Compound, Space group, Case, Theory, Lattice parameter a [Å], Length of lattice vector b [Å], Length of lattice vector c [Å], Calculated density [g/cm3], ⟨dNN⟩ [Å], Minimum first-shell distance around Mg [Å]
ZnCdMg4S6, "P2/m, no. 10", at 2 GPa, HSE06, 6.359, 3.667, 8.969, 3.711, 2.573, 2.554